Calculated properties

wurtzite GaN (No. 186), P atom occupying a N lattice site paired with a P atom occupying a N lattice site, charge +1, spin 1/2, about Cs symmetry, nucleus: Ga with 3 N at 1.92 to 1.93 Å and 1 P at 2.23 Å, 2.23 Å from the atom with the most spin, mean of 2 alike | HSE06 (remark: this charge is never the stable one; the isotropic part lacks core polarization) | ⁶⁹Ga A-tensor eigenvalue of least magnitude -25.6 MHz | intermediate-magnitude principal value of the ⁶⁹Ga hyperfine tensor -27.0 MHz | largest-magnitude principal value of the ⁶⁹Ga hyperfine tensor -30.1 MHz
the gas-phase ion-pair formation e⁻ + La(NH2)(OEt)2 → La(OEt)2⁺ + NH2⁻ + e⁻ | CCSD(T)//ωB97X-D3(BJ) (remark: not checked against measurements) | thermochemical threshold at 0 K 7.84 eV
exchange reaction NbBr5(g) + SiCl4(g) → NbBr4Cl(g) + SiBrCl3(g) | transition-state theory with Eckart tunneling on PBE0-D3(BJ)//ωB97X-D3(BJ) (remark: not checked against measurements) | base-10 logarithm of the limiting high-pressure rate constant k∞ in cm³ molecule⁻¹ s⁻¹ at 100 °C -27.9 | base-10 logarithm of the limiting high-pressure rate constant k∞ in cm³ molecule⁻¹ s⁻¹ at 200 °C -25.2 | base-10 logarithm of the limiting high-pressure rate constant k∞ in cm³ molecule⁻¹ s⁻¹ at 300 °C -23.5 | base-10 logarithm of the limiting high-pressure rate constant k∞ in cm³ molecule⁻¹ s⁻¹ at 400 °C -22.2
bare Mo(110), band of the C-H stretch of CH bonded to two C and two Mo (the higher in wavenumber of 2 such; one mode per cell) at the reacting site after the step aniline → NHPh* + H* (aniline dissociates at a bond to H), 1.1 nm² cell | r²SCAN+rVV10 (remark: not checked against measurements; the product may have lower forms) | IIR per cell (E ⊥ surface) 0.4 km/mol
OH-terminated α-cristobalite SiO2(101) bearing 4.9 single Si–OH groups per square nanometer, Mo atom (in C4H13MoN2O; bonded to 2 N and O, and to O of the surface) of the adsorbed product of the step O-Mo(NMe2)3* + H2O → O-Mo(NMe2)2(OH)* + HNMe2 (earlier: Mo(NMe2)4 binds at O-H and loses NMe2 as HNMe2), coverage 0.61 per nm² | PBEsol ΔSCF on r²SCAN+rVV10 geometries (remark: not checked against measurements; not fully relaxed in its magnetic state; the product may have lower forms; less sure for a transition metal in a compound) | core-level Mo 3d5/2 binding-energy shift (relative to Mo bonded to 4 N in gaseous Mo(NMe2)4) 1.50 eV
dissociation of adsorbed Si2Cl6 into SiCl2SiCl3* and Cl* on Si-terminated TiSi2(111) (C54 structure) bearing 8.8 Cl atoms per nm², 1.36 nm² cell | harmonic transition-state theory on rev-vdW-DF2 (remark: this method missed its lab check on clean surfaces' barriers; the surface itself rearranges; the layer rearranges into a lower form than its reference; the layer has a lower arrangement that the search missed; counts from the reactant's rearranged layer; the search may have missed a lower arrangement of the layer; may include a further rebuilding of the surface; may be too fast, as any rise to the separated fragments isn't counted) | log10(k1/s⁻¹), forward step, T = 200 °C -7.3 | log10(k1/s⁻¹), forward step, T = 300 °C -3.8 | log10(k1/s⁻¹), forward step, T = 400 °C -1.4
the reaction cyclo[CH2CH2CH2CHCH]* → cyclo[CH2CH2CHCHCH]* + H* on Si-terminated HfSi(210) (axes b < c < a) | rev-vdW-DF2 (remark: this method missed its lab check) | intrinsic activation energy of the surface step, from the adsorbed reactant 0.84 eV | ETS relative to the gas-phase reactant -0.11 eV
non-crystalline In–Ga–Zn oxide with [In]:[Ga]:[Zn] = 5:1:6, In atom (neighbours O at 2.08, 2.12, 2.13, 2.15 and 2.17 Å; nearest metal Zn at 3.02 Å; 4.37 Å from the defect) at an O vacancy with one H 2.4 Å away (charge 0; as H on metal; the missing O was bonded to 2 In and 2 Zn; the metals nearest to the vacant site are In at 1.8 Å, In at 2.0 Å, In at 2.5 Å, Zn at 2.5 Å and Zn at 2.8 Å) | LAK on r²SCAN geometries (remark: a learned potential made the glass; it may ionize in a larger cell; this form is never the stable one in HSE06) | integrated s spin density within the atom's PAW sphere 0.002 electrons | on-site p spin magnetisation within the PAW radius 0.002 electrons | net spin of d character in the atom's projector augmented-wave sphere 0.001 electrons
initially bare bixbyite Y2O3(111), after replacing 1.5 O per nm² by 2 Br each, 1.94 nm² cell | HSE06//r²SCAN+rVV10 | vacuum-level shift ΔE_vac from the unmodified surface, with the slab-interior potential as reference 1.06 eV
H3O⁺-assisted hydrolysis of In(OH)2(H2O)–PH2 (a cluster mimicking InP) at the In–P bond in water, no further explicit waters, etchant at 1 mol/L, hydrolysis | B3LYP-D4/C-PCM (remark: this method missed its lab check; the metal has fewer neighbors than in many solids, so may react far more easily than its film; the metal may hold too few waters; with so few waters the barrier may be far off; ωB97M-V's barriers on metals are below measured ones) | ΔG(lower → upper point) at T = 25 °C using the barrier-determining pair from ωB97M-V 100.1 kJ/mol
Ni2Si (No. 62), Br_i migration, at rest Br takes a site of Si and pushes that atom out, in the slowest direction, along [010] | r²SCAN+rVV10 + harmonic transition-state theory on rescaled r²SCAN geometries and vibrations (remark: not checked against measurements; the whole cell distorts with the interstitial, so it may depend much on the cell's size; the small cell strains the interstitial, raising its energy; the small cell strains the saddle, raising its energy; the whole cell distorts at a saddle, so it may depend much on the cell's size; one saddle of the network is mostly a move of host atoms, with an assumed prefactor; an unconverged hop may be higher; a lower path may have been missed; most of the impurity would be trapped at vacancies, so a measured diffusivity would be lower) | common logarithm of the diffusion constant in m² s⁻¹ at 100 °C -19.7 | common logarithm of the diffusion constant in m² s⁻¹ at 400 °C -14.2 | common logarithm of the diffusion constant in m² s⁻¹ at 800 °C -11.8 | diffusion activation energy Q (from the slope of the Arrhenius plot at 400 °C) 0.88 eV | base-10 logarithm of the Arrhenius prefactor for diffusion in m²/s at 400 °C -7.6
MgO (No. 225), F atom occupying an O lattice site paired with a Sc atom occupying a Mg lattice site, charge +1, spin 1/2, about C2v symmetry, nucleus: Sc with 5 O at 2.12 to 2.20 Å and 1 F at 2.26 Å, part of the defect and with the most spin | HSE06 | net unpaired spin inside the atomic Voronoi polyhedron 0.757 electrons | PAW-sphere s spin population of the atom 0.006 electrons | spin-up minus spin-down p occupation in the atom's PAW sphere 0.006 electrons | d contribution to the site's PAW-sphere spin magnetisation 0.758 electrons
In2O3 (Ia-3) with Si on 1.56% of the In sites (4.8×10²⁰ cm⁻³), periodic array of neutral dopants, site beside 6 O, at the undoped r2SCAN lattice, site symmetry -3, no spin-orbit coupling | r²SCAN (remark: the same calculation in HSE06 missed its lab check; another form is close in energy, and other methods may prefer it) | Burstein–Moss shift of the undoped host at the same electron concentration in the rigid-band approximation 0.854 eV | optical effective mass m*_opt from rigidly filling the undoped host's conduction band with as many electrons 0.329 m0 | unscreened plasma energy Ep for an equal density of conduction electrons in the frozen band structure of the undoped crystal 1.41 eV
a-In-Ga-O (cation ratio In:Ga = 1:5), Ga atom (bonded to 4 O; 3.58 Å from the defect) at an O vacancy holding two H (charge 0; as two H on metals; the missing O was bonded to 1 In and 2 Ga; nearest metals Ga at 1.6 Å, Ga at 2.1 Å, In at 2.4 Å, Ga at 3.2 Å and Ga at 3.6 Å) | r²SCAN (remark: such values missed their lab check; a learned potential made the glass) | ⁷¹Ga C_Q 21.8 MHz | EFG asymmetry parameter η 0.48
a parallel bilayer of GaSe-type AlSe on GaSe with its upper layer shifted 1/6 of the cell's long diagonal from AbbA AbbA stacking, sites lettered from the bottom, anions in capitals, strained to a common lattice, AbbA BccB is at 1/3 | r²SCAN+rVV10 (remark: not checked against measurements) | total energy relative to the AbbA BccB-stacked bilayer 38.83 meV per unit cell | interlayer spacing d (between the facing atomic planes) 3.696 Å | potential step ΔV (upper minus lower vacuum) 19.9 mV
reaction Al(C2H5)2(dmap)* → Al(C2H5)(dmap)* + C2H5* on Al/Cu-terminated η2-CuAl(001) (axes b < c < a), dmap: 1-dimethylamino-2-propoxide | RPBE//rev-vdW-DF2 (remark: this method puts whole depositions too far uphill) | energy change of the surface reaction, each species adsorbed on its own -0.53 eV
Ta (No. 229), Ir diffusion via vacancies, on Ta's site, paired with a vacancy of Ta | r²SCAN (remark: this method missed its lab check on differences between solutes) | activation energy for diffusion including vacancy formation, thermal equilibrium vacancies 5.02 eV | activation energy of diffusion at a fixed vacancy concentration 1.85 eV
TaN(001)/amorphous HfO2/TaN(001) with an excess of 4.8 O atoms nm⁻², N atom (bonded to 1 Al at 1.93 Å and 4 Ta at 2.16 to 2.37 Å; bonded to the added Al; 0.3 Å into the electrode from the electrode's outer plane) at Al on Ta's site (in the electrode's outer plane) in a stack | r²SCAN (remark: one small model of the interface; the stack has a lower, rebuilt form) | q_Bader(N) in the ground state -1.90 e
fivefold site of FeF3(01-12), reaction Fe* + 3 F* + Hhfac(g) → Fe vacancy + FeF2(hfac)(g) + HF(g) at a top Fe atom (originally bonded to 5 F), 1.33 nm² cell | rev-vdW-DF2//r²SCAN+rVV10 (remark: r2SCAN+rVV10 missed its lab check on which materials etch) | energy of the overall reaction per atom removed 3.19 eV
Al3Nb (No. 139), interstitial S atom, most stable site, S next to 3 Al and 2 Nb | r²SCAN | q_Bader(S) -2.10 e | Bader atomic volume of sulfur 19.5 Å³
aqueous-phase reaction of HF plus H3O⁺ with the indium silicate model cluster In(OH)2(H2O)–OSi(OH)3 that breaks the In–O bond, 3 further explicit waters, etchant at 1 mol/L, its parts already together, a path on which the metal first binds the new group | r²SCAN-D4/SMD//B3LYP-D4 (remark: this method missed its lab check; includes the metal's uptake of water; the metal may hold too few waters; forms with a further bridge, which can be much lower, were left out) | reactant-complex free energy at 25 °C, referenced to the free reactants -100.6 kJ/mol | Gibbs free energy of the first transition state (In-F bond formation) relative to the separated reactants at 25 °C -78.9 kJ/mol | Gibbs free energy at 25 °C of intermediate Int1 (after the metal binds a new ligand other than water, before bond cleavage) referenced to the infinitely separated reactants -107.9 kJ/mol | G_rel of the 2nd TS (2 H transfers, T = 25 °C, zero at isolated reactants) -93.1 kJ/mol | ΔG of the second intermediate vs. separated reactants (bond intact, new ligand other than H2O on the metal, 25 °C) -89.6 kJ/mol | Gibbs energy ΔG of the In–O bond-breaking transition state TS3 at 25 °C referenced to infinitely separated reactants -66.5 kJ/mol
rutile GeO2 (P42/mnm) with Sb at 6.25% of the Ge positions and a dopant density of 2.2 × 10²¹ /cm³, periodic array of neutral dopants, at the undoped r2SCAN lattice | r²SCAN (remark: not checked against measurements) | change in Fermi level penetration into the conduction band caused by the spin–orbit interaction (undoped host, rigid-band model, matched electron concentration) 0.000 eV
gaseous ZrCp2Me, name: bis(cyclopentadienyl)(methyl)zirconium | binary-encounter-Bethe (BEB) theory on G0W0 levels//ωB97X-D3(BJ) (remark: not checked against measurements) | σ_max (total electron-impact ionization) 33.9 Å² | E(σ_max) for electron-impact ionization 68 eV
initially bare NiSi(010), in the setting Pnma, whose b is the shortest axis, after adsorbing 14.2 N per nm², 1.13 nm² cell | r²SCAN+rVV10 (remark: a rebuilt layer, which a real surface needn't reach; the starting surface has a lower form) | mean Bader charge of lifted surface Si bonded to 3 N from the added atoms, before modification 0.79 e | mean Bader charge after the modification, lifted surface Si bonded to 3 N of the added atoms 2.81 e | average length of the intact Si–Ni back bonds before surface modification (lifted surface Si bonded to 3 added N) 2.223 Å | average post-modification Si–Ni bond distance over the unbroken backbonds of lifted surface Si coordinated to 3 added N 2.358 Å